At the r2SCAN+U level, Rb$_2$FeTiO$_4$ [No. 36] shows a ρ$_{calc}$ of 3.80 g/cm^3 and an energy above the lowest-energy combination of other phases of 24 meV per atom. At the PBE level, La$_3$Al$_4$B$_{12}$ [No. 123] shows a bulk modulus B$_0$ of 125 GPa. According to r2SCAN+U, Mn$_2$AlOsO$_6$ [No. 14] has a volume per atom of 10 A^3/atom. According to PBE, NdSBr [No. 14] has a formation energy from the elements of -2.0 eV atom⁻¹.